Compound; Space group; System; Method; Result
YBiO4; I41/a, no. 88; -; HSE06 hybrid DFT; "computed Eg^dir 2.52 eV; bandgap calculated with spin–orbit coupling (SOC) 2.50 eV"
YGe3; Cmcm; (130) surface; DFT-LDA; vacuum work function 4.22 eV
Li2CaB4C4; P2/c, no. 13; -; r2SCAN+rVV10; "elastic shear modulus 102 GPa; Young's modulus of elasticity 251 GPa"
Ba8Sr7Eu(O2)16; P1, no. 1; -; r2SCAN meta-GGA; "crystal density 5.24 g cm⁻³; energy above the lowest-energy combination of other phases 59 meV atom⁻¹; cohesive energy 4.61 eV/atom"
BaCuSi; P63/mmc; (11-24) surface; r2SCAN meta-GGA; specific surface energy 0.77 J/m²
Ba7GdZr2Ti6O23N; Cm, no. 8; -; r2SCAN meta-GGA; V/N 13.5 Å³ per atom
Hf4TaN4H; I4/m, no. 87; (101) face; DFT (PBEsol); specific surface energy 2.51 J/m²
PbSeO4; C2/c, no. 15; (110) face; r2SCAN+rVV10; specific surface energy 0.49 J/m²
Zr2Ge3; Pmmn; -; r2SCAN meta-GGA; "elastic shear modulus 76 GPa; Young's modulus of elasticity 190 GPa"
Sc5NSe5; C2/m, no. 12; -; DFT (PBEsol); "crystal density 4.89 g cm⁻³; energy above the lowest-energy combination of other phases 155 meV atom⁻¹; total density of states (TDOS) at EF 0.46 per eV per atom"
Rh5Ge3; P-3m1, no. 164; -; r2SCAN meta-GGA; V/N 15.0 Å³ per atom
CaTeO4; P2/c; -; a fit to the RPA's screening (on r2SCAN's bands); reciprocal screening length 1.41 Å⁻¹